1. hafnium tantalum selenide Hf2TaSe6 (space group P-3m1, no. 164), substitutional chlorine on the selenium site (site 2 of 3), site fraction 1/24: rev-vdW-DF2 unit-cell edge length a 3.659 Å, c 18.57 Å, mean dopant-site bond length (CN = 3) 2.767 Å, ΔV_atom/V_atom 0.806 %
2. potassium lanthanum titanium oxide KLaTi2O6 (space group P4/mmm, no. 123), substitutional nitrogen on the oxygen site (site 2 of 3), 8.33% N-doped: DFT-LDA unit-cell edge length a 3.854 Å, c 7.821 Å, mean dopant-site bond length (CN = 2) 1.927 Å, ΔV_atom/V_atom 1.080 %
3. thallium gallium telluride TlGaTe2 (space group I4/mcm, no. 140): GGA-PBEsol unit-cell edge length a 8.331 Å, c 6.756 Å, density ρ 7.499 g/cm³, mean distance to the closest neighbouring atom 2.837 Å, shortest interatomic contact 2.656 Å; vs experiment: a = 8.43, c = 6.858 Å (TlSe type, 298 K, X-ray powder diffraction)
4. In3Al2P3As2 (space group R3m, no. 160): GGA-PBEsol unit-cell edge length a 4.092 Å, c 50.31 Å
5. Mo2SeSTe2, two-dimensional structure: GGA-PBEsol unit-cell edge length a 3.346 Å, mean distance to the closest neighbouring atom 2.522 Å, vertical distance between the top and bottom atoms 3.531 Å, mean separation ⟨d⟩ between sulfur and its 3 closest neighbors 2.405 Å, mean separation ⟨d⟩ between selenium and its 3 closest neighbors 2.537 Å
6. In4Al2As3Sb3 (space group Cm, no. 8): GGA-PBE unit-cell edge length a 22.96 Å, b 4.419 Å, c 7.640 Å, density ρ 5.006 g/cm³, mean distance to the closest neighbouring atom 2.640 Å, lattice parameter β (conventional cell) 109.2 deg
7. CuAu-I InAlAs2, ε_biaxial = +3%, strain plane (001): GGA-PBE unit-cell edge length a 4.328 Å, c 5.765 Å
8. Mg2Be4P3N (space group Cm, no. 8): GGA-PBEsol unit-cell edge length a 13.13 Å, b 3.507 Å, c 5.986 Å, density ρ 2.528 g/cm³, mean distance to the closest neighbouring atom 2.055 Å, lattice parameter β (conventional cell) 114.0 deg
9. W2MoN3 (space group P-6m2), Se substituting for N (next to 6 W), under +2% of biaxial strain in the (0001) plane, 1 in 12: GGA-PBEsol unit-cell edge length a 2.901 Å, c 8.712 Å, mean dopant-site bond length (CN = 6) 2.404 Å, ΔV_atom/V_atom 2.846 %
10. Hg2Zn2S3Se (space group P3m1, no. 156), substitutional chlorine on the sulfur site (next to 1 Hg and 3 Zn), site fraction 1/12: GGA-PBEsol unit-cell edge length a 4.015 Å, c 13.55 Å, mean dopant-site bond length (CN = 4) 2.834 Å, ΔV_atom/V_atom 2.707 %
11. Pb4SnSe4Te (space group R3m, no. 160): GGA-PBEsol unit-cell edge length a 4.337 Å, c 53.09 Å, density ρ 8.013 g/cm³, mean distance to the closest neighbouring atom 3.041 Å, shortest interatomic contact 2.978 Å
12. zirconium tantalum carbide Zr3TaC4 (space group R-3m, no. 166): GGA-PBEsol unit-cell edge length a 3.257 Å, c 31.99 Å
13. indium gallium nitride In5Ga2N7 (space group R3m, no. 160), substitutional germanium on the indium site (site 5 of 5), 6.67% Ge-doped: GGA-PBEsol unit-cell edge length a 3.412 Å, c 58.72 Å, mean dopant-site bond length (CN = 4) 1.904 Å, ΔV_atom/V_atom -1.087 %
14. lithium gallium telluride LiGaTe2 (space group R3m, no. 160), substitutional mercury on the lithium site, 7.69% Hg-doped: GGA-PBE unit-cell edge length a 4.432 Å, c 21.83 Å, mean dopant-site bond length (CN = 4) 2.882 Å, ΔV_atom/V_atom 1.029 %
15. HgI2-type ZnCl2, substitutional gallium on the zinc site, site fraction 1/8: PBE+D3(BJ) unit-cell edge length a 3.711 Å, c 10.69 Å, mean dopant-site bond length (CN = 4) 2.449 Å, ΔV_atom/V_atom 2.112 %
16. calcium zinc antimonide CaZn2Sb2 (space group P-3m1, no. 164), substitutional tellurium on the antimony site, site fraction 1/12: GGA-PBEsol unit-cell edge length a 4.452 Å, c 7.268 Å, mean dopant-site bond length (CN = 4) 2.832 Å, ΔV_atom/V_atom 0.513 %